{"compound": "2H-tungsten(IV) sulfide", "system": "Mo_W–H_i center, 2H phase, experimental lattice parameters, 0 charge state, Cs symmetry", "method": "hybrid DFT (HSE06)", "bond length r(H–S) in the defect centre [angstrom]": 1.389}
{"compound": "splitting of ScF2(H2O)-OSc(OH)2(H2O) (Sc2O3 model cluster) at the Sc–O bond by H2O2 (its O–O bond remaining unbroken) under aqueous conditions", "system": "3 extra explicit H2O, [etchant] = 1 M, incoming ligand coordinates to the metal first", "method": "r²SCAN-D4/SMD//B3LYP-D4", "remark": "this method missed its lab check; the metal has fewer neighbors than in many solids, so may react far more easily than its film; the metal may hold too few waters; ωB97M-V's barriers on metals are below measured ones; forms with a further bridge, which can be much lower, were left out", "activation free energy at 25 °C (largest rise from the reactants or any earlier minimum) [kJ mol⁻¹]": 37.4, "log10 of the Eyring rate constant per bond (s⁻¹) at 25 °C and 1 M etchant": 6.2}
{"compound": "gas-phase oxidative addition MoHCp(CO)2 + H2 → MoH3Cp(CO)2", "method": "transition-state theory with Eckart tunneling on ωB97M-V//ωB97X-D3(BJ)", "remark": "this method missed its lab check on rates; in ωB97M-V at 300 °C it's limited by collisions, so only an upper bound; overstated, as the saddle lies below the reactants; may be far slower at low pressure", "log10 of the ratio of reaction rate to collision rate at 100 °C in the high-pressure limit": 0.0, "log10 of the ratio of reaction rate to collision rate at 200 °C in the high-pressure limit": 0.0, "log10 of the ratio of reaction rate to collision rate at 300 °C in the high-pressure limit": 0.0, "log10 of the ratio of reaction rate to collision rate at 400 °C in the high-pressure limit": 0.0}
{"compound": "zinc-blende Si0.5Ge0.5", "system": "Mn_Si, an ordered alloy, charge -2, spin 5/2, about Td symmetry, nucleus: Ge with 3 Si at 2.37 Å and 1 Mn at 2.46 Å, 2.46 Å from the atom with the most spin, mean of 4 alike", "method": "hybrid DFT (HSE06)", "remark": "the isotropic part lacks core polarization", "isotropic hyperfine coupling A_iso of the ⁷³Ge nucleus [MHz]": 5.51, "⁷³Ge axial hyperfine parameter b (defined by A∥ = a + 2b) [MHz]": 0.13}
{"compound": "the reaction Zr(CH3O)(MeCp)(CH3)* → Zr(CH3O)(CH3)* + (MeCp)* on Al-terminated D023-ZrAl3(110)", "method": "rev-vdW-DF2", "remark": "this method puts whole depositions too far uphill", "surface reaction energy ΔE, each adsorbate in its own cell [eV]": 0.83}
{"compound": "non-crystalline In–Ga–Zn oxide with [In]:[Ga]:[Zn] = 3:1:1", "system": "Ga atom (bonded to 5 O; 3.85 Å from the defect) at an O vacancy holding two H (charge 0; as two H on metals; the missing O was bonded to 4 In; nearest metals In at 2.1 Å, In at 2.2 Å, In at 2.4 Å, In at 2.6 Å and In at 3.8 Å)", "method": "HSE06 on r²SCAN geometries", "remark": "such values missed their lab check; a learned potential made the glass; the structure isn't a minimum in HSE06", "nuclear quadrupole coupling constant C_Q of ⁷¹Ga [MHz]": -17.8}
{"compound": "non-crystalline In–Ga–Zn oxide with [In]:[Ga]:[Zn] = 2:3:1", "system": "O atom (of a hydroxyl; neighbours Zn at 1.99 Å (which has 5 O), In at 2.12 Å (5 O); H at 0.984 Å; 0.98 Å from the defect) at interstitial H (charge -1; as a hydroxyl; nearest metals Zn at 2.4 Å, Ga at 2.6 Å, In at 2.7 Å, In at 2.8 Å and Ga at 3.0 Å)", "method": "HSE06 on r²SCAN geometries", "remark": "such values missed their lab check; a learned potential made the glass; it may ionize in a larger cell; metals trap two of the electrons, and in HSE06 such forms are almost never as stable as charge +1", "¹⁷O quadrupole coupling constant (C_Q) [MHz]": -5.16, "electric-field-gradient (EFG) asymmetry η": 0.55}
{"compound": "non-crystalline In–Ga–Zn oxide with [In]:[Ga]:[Zn] = 1:3:2", "system": "Zn atom (neighbours O at 1.93, 1.94 and 2.13 Å; H at 1.68 Å; nearest metal Ga at 2.98 Å; 1.68 Å from the defect) at an O vacancy holding one H (charge +1; as H on metal; the missing O was bonded to 2 In, 1 Ga and 1 Zn; nearest metals In at 2.0 Å, Zn at 2.1 Å, In at 2.4 Å, Ga at 3.0 Å and Ga at 3.3 Å)", "method": "HSE06 on r²SCAN geometries", "remark": "such values missed their lab check; a learned potential made the glass", "⁶⁷Zn NQCC (C_Q) [MHz]": 23.5, "electric-field-gradient (EFG) asymmetry η": 0.45}
{"compound": "bare Ru(0001)", "system": "band of the antisymmetric N-C stretch of CH bonded to two C and N (mixed with the rock of CH3 bonded to C; one mode per cell) at the reacting site after the step SiH3(NiPr2) → SiH3* + NiPr2*, 1.0 nm² cell", "method": "r²SCAN+rVV10", "remark": "the product may have lower forms", "⟨d⟩ of the stretching bonds [angstrom]": 1.469, "interatomic force constant along the bond axis, from the Cartesian Hessian [eV/Å²]": 14.3, "contribution of the assigned motion to the band [%]": 42}
{"compound": "single Fe adatom at a close-packed step of W(110)", "method": "r²SCAN+rVV10", "remark": "this method missed its lab check on barriers; the slab's magnetism may be an artefact", "diffusion barrier for hops on the terrace above the step [eV]": 0.509, "step-edge diffusion barrier (hopping along the step's foot) [eV]": 0.587, "step-edge crossing barrier for a downward hop, referenced to the adatom at the upper edge [eV]": 1.068, "Ehrlich-Schwoebel (ES) barrier, hopping mechanism, as descent saddle minus terrace saddle [eV]": 0.824, "downhill exchange barrier at the step, from the upper edge [eV]": 1.629, "EES (exchange), descent saddle relative to terrace saddle [eV]": 1.384}
{"compound": "Rh(111) + 12.1 O/nm² (adsorbed on the bare surface)", "system": "surface area of 0.75 nm² per cell", "method": "RPBE//r²SCAN+rVV10", "remark": "a rebuilt layer, which a real surface needn't reach; r2SCAN+rVV10 missed its lab check on level shifts; r2SCAN+rVV10's magnetism here may be an artefact", "φ [eV]": 6.11, "modification-induced work function change, ΔΦ [eV]": 1.12}
{"compound": "Al5Mo", "space_group": "R-3c", "system": "rearranged defect that began as C on Mo's site", "method": "r²SCAN + defect scattering theory", "remark": "not checked against measurements; a host atom left its site as it relaxed; another form has nearly the same energy", "direction-averaged residual resistivity per atomic percent in the dilute limit [μΩ cm per at.%]": 78.7, "a-axis residual resistivity per atomic percent in the dilute limit [μΩ cm per at.%]": 82.2, "dilute-limit defect resistivity per at.% for current along c [μΩ cm per at.%]": 71.8}